Computed values

Q: What does RPBE//r²SCAN+rVV10 give for a neutral Ga atom on Si's site in clean Si(001)-(2×1) with its surface layer replaced by Ge (2.36 nm² supercell) (remark: r2SCAN+rVV10 missed its lab check; may include the trapping of the dopant's carrier)?
A: The E(layer 2) − E(layer 9) is -0.31 eV, the ΔE(9→3) between dimer rows, negative when favorable is -0.30 eV, the ΔE_seg (L9 → L3, sub-dimer-row site), <0 favourable is -0.31 eV, the E_seg(9→4), inter-row site, negative = favourable is -0.21 eV, the E_seg, 9th → 4th layer, under a dimer row (negative if favorable) is -0.07 eV and the energy of the atom in the sixth layer relative to the ninth layer is -0.05 eV.

Q: What does RPBE//r²SCAN+rVV10 give for a neutral P atom on Si's site in clean Si(001)-(2×1) with its surface layer replaced by As (2.36 nm² supercell) (remark: r2SCAN+rVV10 missed its lab check)?
A: The E(layer 2) − E(layer 9) is 0.31 eV, the ΔE(9→3) between dimer rows, negative when favorable is 0.28 eV, the ΔE_seg (L9 → L3, sub-dimer-row site), <0 favourable is -0.09 eV, the E_seg(9→4), inter-row site, negative = favourable is 0.21 eV, the E_seg, 9th → 4th layer, under a dimer row (negative if favorable) is -0.02 eV and the energy of the atom in the sixth layer relative to the ninth layer is 0.02 eV.

Task: estimate the HSE06-D3(BJ)//r²SCAN+rVV10 result for a neutral Ge atom on Si's site in clean Si(001)-(2×1) with its surface layer replaced by As (2.36 nm² supercell) (remark: r2SCAN+rVV10 missed its lab check).
Answer: E(layer 2) − E(layer 9) -0.02 eV, ΔE(9→3) between dimer rows, negative when favorable -0.06 eV, ΔE_seg (L9 → L3, sub-dimer-row site), <0 favourable 0.07 eV, E_seg(9→4), inter-row site, negative = favourable -0.05 eV, E_seg, 9th → 4th layer, under a dimer row (negative if favorable) 0.04 eV and energy of the atom in the sixth layer relative to the ninth layer 0.00 eV

Q: What does RPBE//r²SCAN+rVV10 give for a neutral N atom on Si's site in clean Si(001)-(2×1) (2.36 nm² supercell) (remark: r2SCAN+rVV10 missed its lab check; includes a rearrangement of the surface; the dopant has lost some of that site's bonds)?
A: The E(layer 2) − E(layer 9) is -0.99 eV.